Formula  Space group  Method  Result
Ba₃Hf₂VO₉  C2/m  r²SCAN+U  distance to the next valence band of its spin 1.03 eV
Fr2KCuF6  Fm-3m  r2SCAN meta-GGA  electron density of states mass 30 m_e; effective density of conduction states at 300 K 4.1e+21 per cm³; distance to the next conduction band of its spin 0.00 eV; hole density of states mass 38 m_e; effective density of valence states at 300 K 5.9e+21 per cm³; distance to the next valence band of its spin 0.00 eV